Calculations on KBiCl4 (space group C2/c) with r²SCAN+rVV10 shifted to the HSE06 gap yield a long-wavelength index of refraction of 1.83, an ε∞ of 3.36, a n(589 nm) of 1.89, a long-wavelength Δn of 0.048, a birefringence at 589 nm of 0.050 and an Abbe number of 21.
With r²SCAN+rVV10, we obtain for K2U2TiS6 (space group C2/m) a saturation magnetic polarisation Js of 0.24 T and a spin polarisation P(EF) of 100 %.